| compound | system | method | remark | result |
|---|---|---|---|---|
| clean (111) surface of copper | C atom (bonded to O and Co) of intact adsorbed Co(CO)3(NO), adsorbed at an areal density of 1.14/nm² | r2SCAN ΔSCF on r2SCAN+rVV10 geometries | not checked against measurements | C 1s CLS with the bare substrate's work function added, vs. gaseous Co(CO)₃(NO) (C site bonded to O and Co) -2.71 eV; initial-state part of the C 1s shift (relative to C bonded to O and Co in gaseous Co(CO)3(NO), after adding the adsorbate-free surface's work function) -0.12 eV; final-state (screening) part of the C 1s shift (relative to C bonded to O and Co in gaseous Co(CO)3(NO), after adding the adsorbate-free surface's work function) -2.59 eV |
| clean (111) surface of iridium | C atom (bonded to H and 2 C, and to Ir of the surface; one of 2 alike) of intact adsorbed Pt(MeCp)Me3, adsorbed at an areal density of 0.98/nm² | r2SCAN ΔSCF on r2SCAN+rVV10 geometries | not checked against measurements | core-level C 1s binding-energy shift (relative to C bonded to H, 2 C and Pt in gaseous Pt(MeCp)Me3, a mean over 2 such atoms, after adding the adsorbate-free surface's work function) -0.69 eV; initial-state part of the C 1s shift (relative to C bonded to H, 2 C and Pt in gaseous Pt(MeCp)Me3, a mean over 2 such atoms, after adding the adsorbate-free surface's work function) 1.67 eV; final-state (screening) part of the C 1s shift (relative to C bonded to H, 2 C and Pt in gaseous Pt(MeCp)Me3, a mean over 2 such atoms, after adding the adsorbate-free surface's work function) -2.36 eV |
| OH-terminated m-ZrO₂(1̄11) (4.5 bridging OH nm⁻²) | C atom (bonded to 3 H and C; C-C 1.53 Å; one of 2 alike) of intact adsorbed GaEt3, adsorbed at an areal density of 0.75/nm² | PBEsol ΔSCF on r2SCAN+rVV10 geometries | not checked against measurements; a bond of the surface opens | C 1s XPS chemical shift vs. C bonded to 3 H and one C in gaseous TEGa -1.30 eV |
| amorphous HfO₂ surface at a coverage of 6.7 OH per nm² | C atom (in C6H16HfN2; bonded to 2 H, N and C; one of 2 alike) of the adsorbed product of the step O-H* + O-Hf(NEtMe)3* → (O)2Hf(NEtMe)2* + HNEtMe (earlier: Hf(NEtMe)4 binds at O-H and loses NEtMe as HNEtMe), adsorbed at an areal density of 0.84/nm² | r2SCAN ΔSCF on r2SCAN+rVV10 geometries | not checked against measurements; one small patch, and a learned potential made the glass; the product may have lower forms | carbon 1s core-electron binding energy shift (ΔCEBE) from C bonded to 2 H, N and C in gaseous tetrakis(ethylmethylamino)hafnium -0.71 eV; C 1s ΔBE (initial state) relative to C bonded to N, C and 2 H in gaseous tetrakis(ethylmethylamino)hafnium 0.09 eV; core-hole screening contribution to the C 1s BE shift, referenced to C bonded to 2 H, N and C in gaseous tetrakis(ethylmethylamino)hafnium -0.80 eV |